Computed values

amorphous InGaZnO4 (cooled at 270 K/ps), Zn atom (bonded to 4 O; 3.93 Å from the defect) at interstitial H (charge -1; as a hydroxyl; nearest metals Zn at 2.6 Å, In at 2.6 Å, In at 2.7 Å, Ga at 3.0 Å and In at 3.4 Å)
functional: r2SCAN meta-GGA
remark: not checked against measurements; a learned potential made the glass; metals trap two of the electrons, and in HSE06 such forms are almost never as stable as charge +1; without the cell's charged background, about 0.2 eV higher per unit of positive charge; with the core hole its sign may differ
initial-state contribution to the Zn 1s binding energy shift from the average over Zn atoms in the defect-free film: -0.12 eV
initial-state Zn 1s core-level binding energy shift relative to the same atom in the defect-free structure: -0.34 eV